First-principles data

DFT-r2SCAN gives nickel aluminum arsenide (Ni₂AlAs) [Pmn2₁, No. 31] (-0.8% biaxial strain in the (001) plane, indexed on the ordered cell) a density of states within about 0.4 eV of the Fermi level of 0.331 states/eV per atom.
GFN1-xTB (tight binding) predicts that a Ta-for-Nb substitution (TaNb) in NbWS₂Se₂ [P6̄m2, No. 187] (1-in-4 replacement) has a density of states within about 0.4 eV of the Fermi level of 0.537 states/eV per atom.
DFT-PBE predicts that a Se-for-Bi substitution (SeBi) in zinc-blende gallium bismuthide (6.25% Se substitution) has a density of states within about 0.4 eV of the Fermi level of 0.147 states/eV per atom.
DFT-PBEsol predicts that yttrium hexaboride [Pm3̄m, No. 221] has a density of states within about 0.4 eV of the Fermi level of 0.119 states/eV per atom.